- cubic boron arsenide in #216, complex formed by a beryllium atom occupying a boron lattice site and an arsenic-on-boron antisite defect, charge -1, atom: As with 4 As at 2.38 to 2.43 Å, part of the defect: r2SCAN ΔSCF (remark: such values missed their lab check; one k-point can split like atoms by about 0.3 eV) As 3d XPS chemical shift relative to the defect-free host -0.68 eV, initial-state contribution to the As 3d core-level shift relative to the perfect crystal -0.21 eV, core-hole screening component of the arsenic 3d XPS chemical shift vs. the defect-free crystal -0.47 eV
- clean platinum (111) surface, ordered monolayer of the thiol C10H5F17S (R-SH → RS* + ½ H2, R = 1H,1H,2H,2H-perfluorodecyl), 3.75 molecules/nm², 1 per cell: optB88-vdW on rev-vdW-DF2 geometries (remark: not checked against measurements) energy of reaction per attached molecule starting from the unfunctionalised substrate and the gas (negative if downhill) -2.50 eV